Calculated properties

| crystal | symmetry | functional | ΔH_mix relative to Na2Nb2Se3Te (P3m1) and Na2Ta2Se3Te (P3m1) [meV atom⁻¹] |
|---|---|---|---|
| Na4Ta3NbSe6Te2 | Cm, no. 8 | SevenNet-l3i5 (machine-learned potential) | -1.630 |